Simulation summary

Task: estimate the r2SCAN+rVV10 with HSE06 band edges result for Os(0001) on AlF3(10−10) (rhombohedral trifluoride structure).
Answer: electron barrier 2.94 eV

Task: estimate the r2SCAN+rVV10 result for Pm-3n W(100) on Fm-3m CdO(100).
Answer: shortest distance across 1.95 Å and interface dipole 1.50 eV

Task: estimate the r2SCAN+rVV10 with HSE06 band edges result for a Cu3Al(021) contact to BaCu2S2(100) (remark: this method failed a lab check: a barrier's change between two metals on one substrate).
Answer: electron barrier 1.37 eV and hole barrier 0.66 eV

Q: What does r2SCAN+rVV10 give for a Sb(0001)/SiGe(110) stack (remark: this method failed a lab check: work of separation)?
A: The work of separation is 0.86 J/m².

Task: estimate the r2SCAN with HSE06 band edges result for SiGe(001) with a PtSn2 overlayer (remark: this method failed its lab check).
Answer: electron barrier 0.82 eV and hole barrier 0.22 eV

Q: What does HSE06 + spin-orbit coupling give for an Al0.0625Ga0.9375N/Al0.4375Ga0.5625N heterostructure on GaN(0001)?
A: The electron barrier from the first layer into the second is 0.425 eV, the calculated first layer's gap is 3.346 eV and the calculated second layer's gap is 4.003 eV.

Q: What does r²SCAN give for the a-HfSiO4–crystalline HfMo interface, with 7 O/nm² at the interface (remark: a learned potential made the glass)?
A: The work function of the parted electrode is 3.893 eV and the unrelaxed work of separation is 1.775 J/m².

Q: What does r2SCAN+rVV10 give for a NiTe2(0001)/WSe2(0001) stack (remark: this method failed a lab check: work of separation)?
A: The work of separation is 0.32 J/m².